{"formula": "AlBrI3_ad → AlBrI2_ad + I_ad on Al-terminated γ-TiAl (110)", "xc": "rev-vdW-DF2", "TS Al···I distance (bond cleavage) [Å]": 3.27, "TS imaginary mode frequency with a frozen slab (absolute value) [cm⁻¹]": 37, "total net Bader charge of the adsorbed species in the TS geometry [e]": -1.87, "ZPE correction to the forward barrier [eV]": 0.00}
{"formula": "elementary step Al(C2H5)2I* + * → Al(C2H5)2* + I* on Al3Ti(110) with Al termination", "xc": "rev-vdW-DF2", "TS Al···I distance (bond cleavage) [Å]": 3.13, "TS imaginary mode frequency with a frozen slab (absolute value) [cm⁻¹]": 14, "total net Bader charge of the adsorbed species in the TS geometry [e]": -0.76, "ZPE correction to the forward barrier [eV]": 0.01}
{"formula": "elementary step AlI* → Al* + I* on Al/Rh-terminated RhAl(110)", "xc": "rev-vdW-DF2", "TS Al···I distance (bond cleavage) [Å]": 2.74, "TS imaginary mode frequency with a frozen slab (absolute value) [cm⁻¹]": 35, "total net Bader charge of the adsorbed species in the TS geometry [e]": 0.71, "ZPE correction to the forward barrier [eV]": -0.01}
{"formula": "the reaction AlClI* → AlCl* + I* on Al-terminated Al3Ta(110)", "xc": "rev-vdW-DF2", "TS Al···I distance (bond cleavage) [Å]": 5.05, "TS imaginary mode frequency with a frozen slab (absolute value) [cm⁻¹]": 18, "total net Bader charge of the adsorbed species in the TS geometry [e]": -0.64, "ZPE correction to the forward barrier [eV]": -0.01}
{"formula": "reaction Al(dmap)I* → Al(dmap)* + I* on Al-terminated θ-CuAl2(001)", "case": "dmap: 1-dimethylamino-2-propoxide", "xc": "rev-vdW-DF2", "TS Al···I distance (bond cleavage) [Å]": 3.93, "TS imaginary mode frequency with a frozen slab (absolute value) [cm⁻¹]": 21, "total net Bader charge of the adsorbed species in the TS geometry [e]": -0.61, "ZPE correction to the forward barrier [eV]": -0.01}
{"formula": "loss of one I atom from adsorbed AlI3 to the Al/Sc-terminated Al3Sc(111) surface, leaving AlI2* and I*", "xc": "rev-vdW-DF2", "TS Al···I distance (bond cleavage) [Å]": 3.14, "TS imaginary mode frequency with a frozen slab (absolute value) [cm⁻¹]": 25, "total net Bader charge of the adsorbed species in the TS geometry [e]": -0.98, "ZPE correction to the forward barrier [eV]": 0.00}